First-principles data

When a defect pair of a Ca dopant on a Ga site and Li at an interstitial site in wurtzite GaN [P63mc, No. 186] (charge +1, spin 1/2, about Cs symmetry, nucleus: Ga with 4 N at 1.93 to 1.95 Å, 4.6 Å from the atom with the most spin, mean of 2 alike) is calculated with DD-PBE0 on HSE06 geometries, the nuclear quadrupole coupling constant (NQCC) of gallium-69 is -5.66 MHz and the net spin within the atom's Voronoi cell is 0.004 electrons. When an O atom (bonded to 2 In and 2 Zn; 3.47 Å from the defect) at an O vacancy holding one H (charge -1; as H on metal; the missing O was bonded to 2 In and 2 Zn; nearest metals Zn at 1.7 Å, Zn at 2.0 Å, In at 2.3 Å, In at 2.4 Å and Ga at 3.5 Å) in a-InGaZnO (In:Ga:Zn = 5:1:3) is calculated with r2SCAN meta-GGA (remark: not checked against measurements; a learned potential made the glass; it may ionize in a larger cell; metals trap two of the electrons, and in HSE06 such forms are almost never as stable as charge +1; without the cell's charged background, about 0.2 eV higher per unit of positive charge; with the core hole its sign may differ), the initial-state O 1s core-level binding energy shift relative to the O average in the defect-free film is -0.34 eV and the initial-state ΔBE(O 1s) vs. the same atom without the defect is -0.17 eV. We ran r2SCAN meta-GGA on an O atom (bonded to 3 In and 1 Zn; 2.76 Å from the defect) at an O vacancy holding one H (charge +1; as H on metal; the missing O was bonded to 2 In, 1 Ga and 1 Zn; nearest metals Ga at 1.7 Å, In at 2.2 Å, In at 2.3 Å, Zn at 2.7 Å and Ga at 3.2 Å) in amorphous In-Ga-Zn oxide (In:Ga:Zn = 3:1:1) (remark: not checked against measurements; a learned potential made the glass; includes a lasting rearrangement of the glass; without the cell's charged background, about 0.2 eV higher per unit of positive charge; with the core hole its sign may differ) and found that its initial-state O 1s core-level binding energy shift relative to the O average in the defect-free film is 0.52 eV and its initial-state ΔBE(O 1s) vs. the same atom without the defect is 0.11 eV. We ran HSE06 on r2SCAN+rVV10 geometries on antipolar orthorhombic (Pbca) ZrO2 with Zn on 3.12% of the cation sites and compensating vacancies on 1.56% of the O sites (clamped to the polar phase's (001) plane at +2% biaxial strain, in its own lowest orientation, one quasi-random Zr31ZnO63 cell) (remark: not checked against measurements) and found that its relative energy (polar Pca2_1 film = 0) is -6.5 meV per formula unit.